First-principles data

Q: What does PBEsol on r2SCAN+rVV10 geometries give for a Pbcn Hf0.5Zr0.5O2 (111) slab in vacuum (8 cation layers) (indexed with a = 4.9 Å, b = 5.7 Å, c = 5.2 Å, alternating Hf/Zr layers, no adsorbates) (remark: not checked against measurements)?
A: The energy of the crystal that it was cut from relative to the bulk monoclinic (P21/c) phase is 146.2 meV per cation.